Simulation summary

compound  symmetry  system  method  remark  result
Pb2CGe  R3m  ε_[0001] = +1.5%, uniaxial  r²SCAN+rVV10  -  average DOS within approximately ±0.2 eV of the Fermi level 0.242 states/eV per atom; average electron speed at the Fermi level 5.830 10⁵ m/s
Ni8N  Fm-3m  +1.5% uniaxial strain along [001]  rMS-RPBEl  -  average DOS within approximately ±0.2 eV of the Fermi level 1.137 states/eV per atom; spin polarization near E_F -45.36 %; highest spin magnetic moment among all atomic sites 0.774 Bohr magnetons
Ni3FeS4  P-43m  +3% (001) biaxial strain  PBEsol  -  average DOS within approximately ±0.2 eV of the Fermi level 0.579 states/eV per atom; spin polarization near E_F 42.50 %; highest spin magnetic moment among all atomic sites 0.855 Bohr magnetons; magnetocrystalline anisotropy energy E_MCA (positive favors an easy axis) -0.004 meV per atom; MAE density (easy axis if positive) -0.037 MJ/m³; orbital contribution to the magnetic moment of the most magnetic element -0.007 Bohr magnetons
V2MoTe6  C2/m  +1.5% uniaxial strain along [100], other dimensions held  rVV10  doubtful  average DOS within approximately ±0.2 eV of the Fermi level 0.457 states/eV per atom